Task: estimate the DFT-r2SCAN result for ThMnNi4 [P63mc].
Answer: largest local moment 4.09 μ_B, magnetization 0.71 T, modulus of the electron spin polarization P(EF) 38 % and energy gain of the FM state over the most stable alternative spin configuration 31 meV per magnetic atom

Task: estimate the DFT-r2SCAN result for Gd2 Rh1 Tl8 [P4/mmm].
Answer: bulk modulus B0 59 GPa

Q: What does DFT-r2SCAN give for La6In2ON [Fm-3m]?
A: The bulk modulus B0 is 70 GPa.

Q: What does DFT-HSE06 give for Bi2 Cs2 Pt1 [Cmcm]?
A: The calculated Eg^dir is 0.95 eV.

Task: estimate the r2SCAN+U result for B1 F5 Mn1 [P1̄].
Answer: magnetization M 0.0 Bohr magnetons per atom

Task: estimate the DFT-r2SCAN result for 1T-LiTiS₂ [P3̄m1].
Answer: largest local moment 0.67 μ_B, magnetization 0.16 T, modulus of the electron spin polarization P(EF) 37 % and energy gain of the FM state over the most stable alternative spin configuration 3 meV per magnetic atom

Q: What does r2SCAN+U give for CsFeMo2O8 [P-3]?
A: The calculated Eg^dir is 3.00 eV.

Task: estimate the DFT-r2SCAN result for LiCuMn3Se4 [Pccm].
Answer: largest local moment 4.11 μ_B, magnetization 0.00 T and energy gain of the FM state over the most stable alternative spin configuration -322 meV per magnetic atom